MnCoPdNi in Pmm2, +2.25% biaxial strain in the (100) plane / DFT-r2SCAN / density of states within about 0.2 eV of the Fermi energy 0.565 states/eV per atom / mean carrier speed at the Fermi energy 4.139 10⁵ m/s / spin polarisation near the Fermi level -51.69 % / maximum local spin moment 3.673 μ_B
Si6Ge3CSn2 in Cm, -0.75% biaxial strain in the (001) plane / GFN1-xTB (tight binding) / strain energy per atom 0.952 meV atom⁻¹ / mean in-plane stress (negative in compression) -0.959 GPa